Computed values

PET-OMat-S (machine-learned potential) gives a 2D slab of Cu2WS4 (copper tungsten sulfide) (uniaxially strained in-plane by +4%, normal to a shortest lattice vector, remaining dimensions unchanged) a strain energy per atom of 10.54 meV atom⁻¹ and a 2D uniaxial stress σ (positive in tension) of 1.894 N/m.